We ran optB88-vdW on a Se-on-Cl substitution (Se_{Cl}) in CdCl2-type nickel chloride (7.14% Se doping, -2% biaxial strain in the (0001) plane) and found that its net spin moment of the cell is 13 μB and its largest spin moment on one atom is 1.418 μB.
We ran PBEsol on a neutral vacancy on the Sc sublattice (V_{Sc}) (site 3 of 3) in monoclinic scandium oxide (45-atom supercell) (remark: doubtful: the moment doesn't fit the electron count, so bands are partly filled on this k-mesh) and found that its net spin moment of the cell is 2.876 μB and its largest spin moment on one atom is 0.390 μB.